Q: What does LAK on r2SCAN geometries give for a Ga atom (bonded to 5 O; 3.75 Å from the defect) at an O vacancy (charge 0; the missing O was bonded to 2 Ga and 2 Zn; nearest metals Ga at 1.5 Å, Zn at 1.8 Å, Zn at 1.9 Å, Ga at 2.4 Å and Zn at 3.5 Å) in amorphous InGaZnO4 (cooled at 3 K/ps) (remark: such values missed their lab check; a learned potential made the glass; the sign means little, as η is near 1)?
A: The quadrupole coupling C_Q of ⁷¹Ga is 9.2 MHz.